- YN [P63/mmc]: r2SCAN pressure derivative of the highest zone-centre vibrational frequency 5.36 cm⁻¹ per GPa, Grüneisen constant of the highest-wavenumber vibration at the Brillouin zone centre 1.68, pressure slope dν/dP of the highest-wavenumber Raman band 5.36 cm⁻¹ per GPa, γ_min for Γ-point modes with ω > 50 cm⁻¹ 0.45, bulk modulus under hydrostatic pressure 137 GPa, highest Γ-point phonon frequency without LO–TO splitting 438 cm⁻¹
- L12 FePd3: r2SCAN pressure derivative of the highest zone-centre vibrational frequency 2.81 cm⁻¹ per GPa, Grüneisen constant of the highest-wavenumber vibration at the Brillouin zone centre 2.41, γ_min for Γ-point modes with ω > 50 cm⁻¹ 2.41, bulk modulus under hydrostatic pressure 187 GPa, highest Γ-point phonon frequency without LO–TO splitting 218 cm⁻¹